Task: estimate the HSE06-D3(BJ)//r2SCAN+rVV10 result for the etch step (*Si)SiF3 + F2(g) → *SiF + SiF4(g) (F2 breaking the last Si-Si back bond; once the site has reacted with 2 F2) on Si(111) with one F on each top Si atom (1.15 nm² cell) (remark: r2SCAN+rVV10 missed its lab check on barriers; a higher saddle may lie on the way; a lower path may exist; an adsorbed atom starts beneath the surface; other bonds change too; the etchant has already bound at the start; the saddle covers only part of the step; the saddle may be that of another motion).
Answer: reverse activation energy from the adsorbed products 7.38 eV

Q: What does rev-vdW-DF2//r2SCAN+rVV10 give for the reaction O-Sn(NMe2)3* → O-SnH(NMe2)2* + MeN=CH2 (β-hydride elimination; following O-H* + Sn(NMe2)4 → O-Sn(NMe2)3* + HNMe2; the grafted Sn is bonded to one O of the surface) on hydroxylated (101) surface of α-cristobalite SiO$_2$, 4.9 OH nm⁻², all single silanols (1.63 nm² cell) (remark: not checked against measurements; other bonds change too)?
A: The reverse activation energy from the adsorbed products is 1.68 eV.